| Formula | Symmetry | Theory | Softest optical mode frequency at q = 0 (negative if unstable) [1/cm] |
|---|---|---|---|
| In3Al2Sb2As3 | R3m | PET-MAD-S 1.6 (machine-learned potential) | 30.11 |